compound  space group  case  functional  remark  result
aluminum nitride  -  Ge_Al-V_Al complex, charge 0, spin 1, about C1 symmetry, nucleus: Al with 4 N at 1.87 to 1.89 Å, 1.87 Å from the atom with the most spin, the higher in isotropic coupling's size of 2 such  PBEsol on HSE06 geometries  -  ²⁷Al nuclear quadrupole coupling constant (NQCC) -3.54 MHz; Voronoi atomic spin population ρ 0.001 electrons
α-aluminum oxide  R-3c  La_Al-Zr_Al complex, charge -1, spin 1, about C1 symmetry, nucleus: Al with 6 O at 1.73 to 2.03 Å, 3.32 Å from the atom with the most spin  DD-PBE0 on HSE06 geometries  -  ²⁷Al nuclear quadrupole coupling constant (NQCC) -11.3 MHz; Voronoi atomic spin population ρ 0.005 electrons
monoclinic HfO2  P21/c  Al on Hf's site next to Ta on Hf's site, charge -1, spin 1/2, about C1 symmetry, nucleus: Al with 6 O at 1.85 to 2.10 Å, part of the defect, 3.76 Å from the atom with the most spin  HSE06  -  ²⁷Al nuclear quadrupole coupling constant (NQCC) -2.82 MHz; EFG asymmetry parameter η 0.64; Voronoi atomic spin population ρ 0.001 electrons
HZO  Pc  Al_Hf-Al_Zr complex, polar orthorhombic phase, Hf and Zr in alternate (001) planes, charge -1, spin 1/2, about C1 symmetry, nucleus: Al with 6 O at 1.90 to 2.16 Å, part of the defect, 4.28 Å from the atom with the most spin  r2SCAN on HSE06 geometries  this charge is never the stable one  ²⁷Al nuclear quadrupole coupling constant (NQCC) 3.17 MHz; Voronoi atomic spin population ρ 0.000 electrons
magnesia  -  Al_Mg-V_Mg complex, charge 0, spin 1/2, about Cs symmetry, nucleus: Al with 6 O at 1.91 to 2.06 Å, part of the defect, 3.58 Å from the atom with the most spin  r2SCAN on HSE06 geometries  HSE06, which gave the structure, may spread the hole too far; its structure isn't quite that of the measured centre  ²⁷Al nuclear quadrupole coupling constant (NQCC) -1.99 MHz; Voronoi atomic spin population ρ -0.001 electrons
β-Ga2O3  C2/m  Al on Ga's site next to Ti on Ga's site, charge 0, spin 1/2, on the Ga site with 6 O at a mean 2.00 Å and the Ga site with 6 O at a mean 2.00 Å, about C1 symmetry, nucleus: Al with 6 O at 1.87 to 2.00 Å, part of the defect, 3.04 Å from the atom with the most spin  PBEsol on HSE06 geometries  -  ²⁷Al nuclear quadrupole coupling constant (NQCC) -1.58 MHz; Voronoi atomic spin population ρ 0.006 electrons